With r2SCAN meta-GGA, we obtain for tetragonal Sr2Rh3PdSb4 [P-4m2, #115] a cell volume per atom of 22 Å3/atom.

Calculations on tetragonal TiPd12Cu3 [P4/mmm, #123] with r2SCAN meta-GGA yield a cell volume per atom of 14 Å3/atom.

With r2SCAN+rVV10, we obtain for triclinic C6H5ClN2O2 [P-1, #2] a Vzz(Cl) of 34.8 ×10²¹ V/m², an asymmetry parameter of the electric field gradient at Cl of 0.18, a size of the Cl NMR quadrupolar coupling CQ of 68.8 MHz and a maximum chlorine nuclear quadrupole resonance (NQR) frequency of 34.6 MHz.

With r2SCAN+rVV10, we obtain for tetragonal Sr4SeS3 [P4/mmm, #123] an elastic constant C11 of 95.6 GPa, an elastic constant C12 of 43.2 GPa, an elastic constant C13 of 17.3 GPa, an elastic constant C33 of 122 GPa, an elastic constant C44 of 26.1 GPa and an elastic constant C66 of 52.2 GPa.

With r2SCAN + SOC, we obtain for cubic Sn3Sb4 [P-43m, #215] an energy separation of the spin-split valence bands of 34 meV and an energy separation of the spin-split conduction bands of 6 meV.

With r2SCAN meta-GGA, we obtain for tetragonal MgNi2In [P4/mmm, #123] a computed energy gap of 0.0 eV.

With r2SCAN shifted to the HSE06 gap, we obtain for SrI2-type CaCl2 a na(589 nm) of 1.74, an index of refraction for b-polarized light (589 nm) of 1.75 and a RI at 589 nm (along c) of 1.75. In the lab, CaCl2 (hydrophilite, Pnnm) shows a refractive index of 1.605 (at 589 nm).

Calculations on hexagonal Hf4C2TeSe [P-6m2, #187] with r2SCAN meta-GGA yield a R(450 nm) of 37 %, a R(550 nm) of 45 %, a R(633 nm) of 52 % and a R(650 nm) of 53 %.

With r2SCAN+rVV10, we obtain for monoclinic Fr2PbS2 [P21/c, #14] a computed Eg (direct) of 2.01 eV, a computed Eg (with SOC) of 1.85 eV and a computed min. direct gap (incl. SOC) of 1.85 eV.

Calculations on orthorhombic ScTaPt2Sn2 [Pmn21, #31] with r2SCAN meta-GGA yield a shear modulus of 68.2 GPa, a tensile modulus of 177 GPa, a transverse contraction ratio of 0.30, a ρ_calc of 11.4 g cm⁻³, a bulk modulus of 147 GPa and a universal elastic anisotropy index of 0.13.

With r2SCAN meta-GGA, we obtain for Pd2Pt5Zn2 [C2/m] a volume-specific absorption cross-section σ_abs/V of a small sphere in H₂O (400–700 nm) of 14 μm²/μm³ and a volume-specific absorption cross-section σ_abs/V of a small sphere in H₂O (700–1350 nm) of 3.2 μm²/μm³.

With r2SCAN meta-GGA, we obtain for orthorhombic LiCa4Ag3 [Pmm2, #25] a volume-specific absorption cross-section σ_abs/V of a small sphere in H₂O (400–700 nm) of 58 μm²/μm³ and a volume-specific absorption cross-section σ_abs/V of a small sphere in H₂O (700–1350 nm) of 4.3 μm²/μm³.

Calculations on trigonal SrHgPaCl6 [P-31c, #163] with r2SCAN+rVV10 yield a Pa–Cl nearest-neighbor distance of 2.66 angstrom, a Sr–Cl nearest-neighbor distance of 2.90 angstrom and a Hg–Cl nearest-neighbor distance of 3.44 angstrom.

Calculations on ScIrAu2 [P4/mmm] with r2SCAN meta-GGA yield a CIELAB lightness of 84, an a* (CIELAB colour) of 0.00, a colour coordinate b* of 2 and a C* value in CIELAB color space of 2.

With r2SCAN meta-GGA, we obtain for monoclinic Pd2IrTe4 [C2/m, #12] an electron occupation of the 4d subshell per palladium atom of 9.2, a band center ε_4d − EF of occupied Pd states of -3.40 eV, an electron occupation of the 5d subshell per iridium atom of 8.1, a band center ε_5d − EF of occupied Ir states of -3.11 eV, an electron occupation of the 5s subshell per tellurium atom of 1.8 and a band center ε_5s − EF of occupied Te states of -12.05 eV.

Calculations on Mg2Pt9Cu [P4/mmm] with r2SCAN meta-GGA yield a shear modulus of 80.0 GPa, a tensile modulus of 214 GPa, a transverse contraction ratio of 0.34, a ρ_calc of 17.3 g cm⁻³, a bulk modulus of 217 GPa and a universal elastic anisotropy index of 0.43.

With r2SCAN meta-GGA, we obtain for hexagonal ScTa2B6 [P6/mmm, #191] a Vzz(Sc) of 0.92 ×10²¹ V/m², an asymmetry parameter of the electric field gradient at Sc of 0.00, a size of the Sc NMR quadrupolar coupling CQ of 4.91 MHz, a maximum scandium nuclear quadrupole resonance (NQR) frequency of 1.05 MHz, a Vzz(Ta) of 12.1 ×10²¹ V/m² and an asymmetry parameter of the electric field gradient at Ta of 0.00.

Calculations on monoclinic Ta4NbSn [C2/m, #12] with r2SCAN meta-GGA yield a formation energy from the elements of 0.0 eV atom⁻¹.

Calculations on orthorhombic LaIrGa4 [Cmcm, #63] with r2SCAN meta-GGA yield a formation energy from the elements of -0.7 eV atom⁻¹.

Calculations on monoclinic ZrIn5 [Cm, #8] with r2SCAN meta-GGA yield a R(450 nm) of 71 %, a R(550 nm) of 71 %, a R(633 nm) of 70 % and a R(650 nm) of 70 %.

With r2SCAN+rVV10 shifted to the HSE06 gap, we obtain for orthorhombic NaAuNpTe3 [Cmcm, #63] a na(589 nm) of 3.65, an index of refraction for b-polarized light (589 nm) of 3.26 and a RI at 589 nm (along c) of 3.12.

Calculations on cubic Ti3Al [Pm-3n, #223] with r2SCAN meta-GGA yield an interband contribution to ε2 at 0.5 eV of 99, an interband contribution to ε2 at 0.75 eV of 55, an interband contribution to ε2 at 1 eV of 50, an interband contribution to ε2 at 1.25 eV of 37, an interband contribution to ε2 at 1.5 eV of 31 and an interband contribution to ε2 at 2 eV of 21.

With r2SCAN meta-GGA, we obtain for YPd2CuAl4 [R-3m] a formation energy from the elements of -0.6 eV atom⁻¹.

Calculations on Li4InSbO6 [C2] with HSE06 hybrid DFT yield a computed Eg (direct) of 5.05 eV, a computed Eg (with SOC) of 4.85 eV and a computed min. direct gap (incl. SOC) of 5.05 eV.

Calculations on CrPt12Cu3 [P4/mmm] with r2SCAN meta-GGA yield a Vzz(Cr) of 1.42 ×10²¹ V/m², an asymmetry parameter of the electric field gradient at Cr of 0.00, a size of the Cr NMR quadrupolar coupling CQ of 5.15 MHz and a maximum chromium nuclear quadrupole resonance (NQR) frequency of 2.58 MHz.

Calculations on monoclinic Ba6AsTe2I3 [C2/m, #12] with HSE06 hybrid DFT yield a computed energy gap of 0.0 eV.

Calculations on Na4MgGe2S6 [C2] with r2SCAN meta-GGA yield a Bader partial charge averaged over Na sites of 0.87 e, a Bader partial charge averaged over Mg sites of 1.71 e, a Bader partial charge averaged over Ge sites of 1.08 e and a Bader partial charge averaged over S sites of -1.22 e.

With r2SCAN meta-GGA, we obtain for monoclinic Hf2V3P2 [C2/m, #12] an elastic constant C44 of 129 GPa, an elastic constant C55 of 113 GPa, an elastic constant C66 of 137 GPa, an elastic constant C15 of 1.8 GPa, an elastic constant C25 of 10.1 GPa and an elastic constant C35 of 11.8 GPa.

With r2SCAN+rVV10, we obtain for orthorhombic Rb2NaAlSb2 [Ibam, #72] a hull distance of 0.0 meV atom⁻¹, an atomisation energy per atom of 2.63 eV atom⁻¹, a ρ_calc of 3.78 g cm⁻³ and a heat of formation with spin-orbit effects included of -0.611 eV atom⁻¹.

Calculations on trigonal CaTcF6 [P312, #149] with r2SCAN meta-GGA yield a net magnetic moment μ of 0.0 μB per atom.

With r2SCAN+rVV10, we obtain for monoclinic Tb3NTe3 [P21/c, #14] a bulk modulus divided by modulus of rigidity of 2.34, a speed of sound (longitudinal) of 3.42 km s⁻¹, a transverse wave speed cT of 1.79 km s⁻¹, an average sound velocity of 2.00 km s⁻¹, a Debye characteristic temperature of 196 K and a minimum lattice thermal conductivity of 0.42 W/(m K).

Calculations on tetragonal Pt12ZnSb3 [P4/mmm, #123] with r2SCAN meta-GGA yield a computed Eg (with SOC) of 0.00 eV.